Calculated properties

Task: estimate the r²SCAN result for Zr substituting for Pt in half-Heusler TiPtGe (F-43m) (1 in 8).
Answer: net μ_spin per cell 4 μ_B and maximum local spin moment 0.670 μ_B

Task: estimate the MACE-MPA-0 (machine-learned potential) result for Ag3Pt2Sc3 (P-62m, #189).
Answer: volume per atom 19 Å3/atom

Q: What does PBEsol give for the (010) surface of PbSnSSe (Cm) (6.3 Å film)?
A: The calculated minimum direct band gap is 1.106 eV.

Q: What does PBEsol give for Al6Co2Ni3Ru (Pmm2, #25)?
A: The net spin moment is 0.0 μ_B/atom.

Q: What does r²SCAN give for Mg7PbGe4 (Imm2) (middle pair) (remark: doubtful: the cells may differ in a second way, such as a distortion that only some of them made, so their differences needn't come from the stated change)?
A: The pair interaction energy (negative = attractive) is -0.739 eV.

Task: estimate the r2SCAN+rVV10 result for In5Sc4Ti (P4/mmm, #123).
Answer: electronic density of states near the Fermi level (within about 0.2 eV) 0.558 states/eV per atom, spin polarization ratio near the Fermi energy 27.16 % and maximum local spin moment 0.610 μ_B

Task: estimate the SevenNet-0 (machine-learned potential) result for a (010) slab of PtSr2Zn (P2_1/m, #11) (4.4 Å thin film).
Answer: surface energy 0.4 J/m^2

Q: What does HSE06 give for a Sc-for-Gd substitution (Sc_Gd) in GdLa3O (Cmmm, #65) (site fraction 1/6)?
A: The electronic density of states near the Fermi level (within about 0.4 eV) is 0.692 states/eV per atom, the spin polarization ratio near the Fermi energy is 0.36 %, the net μ_spin per cell is 7.133 μ_B and the maximum local spin moment is 7.854 μ_B.